compound  space group  system  method  remark  valence band maximum below the vacuum level [eV]
HfO2  Pmn21  (100) surface, 3.4 Å film  PBEsol  -  7.24
Ga2Mg2S2Se3  P-3m1, trigonal  sheet, 1 monolayer  TM  -  4.99
MnScCsBr6  P312, trigonal  (11-20) face, slab thickness = 3.4 Å  HSE06  -  6.89
stibnite diantimony trisulfide  -  sheet, 1 monolayer  HSE06@PBE  -  5.81
Mg3SSe2  Cc  (010) surface, 18.6 Å film  PBEsol  -  6.23
AgCuIn2Se4  I-42m  (100) surface, 8.9 Å film  HLE16  -  6.83
GaMoO4  I41md, tetragonal  (110) face, slab thickness = 4.6 Å  HSE06  -  5.85
ZnHg2Cd2S5  I-4m2, tetragonal  (100) face, slab thickness = 4.0 Å  HSEsol  -  6.31
SnAg2Te3  Cmc21, orthorhombic  (100) face, slab thickness = 20.2 Å  r²SCAN  -  4.96
SrCsSbBr6  P312, trigonal  (11-20) face, slab thickness = 15.2 Å  HSE12  doubtful: the cells may differ in a second way, such as a distortion that only some of them made, so their differences needn't come from the stated change  7.04
InAlO3  R3c  (11-20) surface, 10.3 Å film  PBEsol+D3(BJ)  -  6.65
VCsS2  C2/c, monoclinic  (001) face, slab thickness = 10.3 Å  MS1  -  4.22